DFT results

With HSE06, we obtain for Zn-site Hg in monoclinic Sr2MnZnO2S2 (space group Cm) (1 in 4) a computed max. energy gap near E_F of 2.720 eV, a computed energy gap between occupied and unoccupied states of 2.720 eV, a net magnetic moment of the simulation cell (spin only) of 0.000 Bohr magnetons and a largest local magnetic moment (spin contribution) of 4.055 Bohr magnetons.
Calculations on Mg-site Sn in rhombohedral magnesium carbodiimide (MgCN2) (space group R-3m) (1 in 8) with PBEsol yield a computed max. energy gap near E_F of 2.133 eV and a computed energy gap between occupied and unoccupied states of 2.133 eV.
With DD-RSH-CAM, we obtain for Ga-site In in orthorhombic GaAl3As3Sb (space group Amm2) (12.5% In) a computed max. energy gap near E_F of 1.024 eV and a computed energy gap between occupied and unoccupied states of 1.024 eV.
With HSE06, we obtain for In-site Sn in hexagonal Na3Ca3InP4 (space group P6_3mc) (1 in 4) (remark: doubtful: the k-mesh, or the interpolation on it, may be too coarse) a computed max. energy gap near E_F of 1.348 eV.
Calculations on rhombohedral CdZn3Se3Te (space group R3m) with LC-ωPBE yield a computed max. energy gap near E_F of 6.239 eV and a computed energy gap between occupied and unoccupied states of 6.239 eV.
With HSE06, we obtain for a neutral H interstitial in monoclinic HgCoC4N4S4 (space group C2) (28-atom cell) a computed max. energy gap near E_F of 1.800 eV, a computed energy gap between occupied and unoccupied states of 1.800 eV, a net magnetic moment of the simulation cell (spin only) of 5 Bohr magnetons and a largest local magnetic moment (spin contribution) of 2.657 Bohr magnetons.
Calculations on orthorhombic Ba2SrO3 (space group Fddd) with HSE06 yield a computed max. energy gap near E_F of 3.672 eV and a computed energy gap between occupied and unoccupied states of 3.672 eV.
Calculations on Pb-site Sb (8-fold site) in orthorhombic lead(II) zirconate (1 in 8) with HSE06 yield a computed max. energy gap near E_F of 2.653 eV and a computed energy gap between occupied and unoccupied states of 0.000 eV.
With HSE06, we obtain for Li3SbS4 (space group I-42m) a computed max. energy gap near E_F of 3.400 eV and a computed energy gap between occupied and unoccupied states of 3.400 eV.
Calculations on Se-site S in a sheet of Mg2SeI2 (1 in 7) with HSE06 yield a computed max. energy gap near E_F of 3.532 eV and a computed energy gap between occupied and unoccupied states of 3.532 eV.
Calculations on a neutral Mg-site vacancy (site 2 of 3) in monoclinic Mg3CdZn2Se6 (space group Cm) (36-atom cell) with PBEsol0 yield a computed max. energy gap near E_F of 1.740 eV and a largest local magnetic moment (spin contribution) of 0.281 Bohr magnetons.
With HSE06, we obtain for a neutral Cd-site vacancy (next to 4 Te) in rhombohedral Cd4Zn3Se2Te5 (space group R3m) (42-atom cell) (remark: doubtful: the moment doesn't fit the electron count, so bands are partly filled on this k-mesh) a computed max. energy gap near E_F of 0.727 eV, a computed energy gap between occupied and unoccupied states of 0.000 eV, a net magnetic moment of the simulation cell (spin only) of 0.575 Bohr magnetons and a largest local magnetic moment (spin contribution) of 0.094 Bohr magnetons.